{"compound": "Mg₆GaSn", "space_group": "Amm2", "method": "HSE06", "volume [Å³ per atom]": 22.0}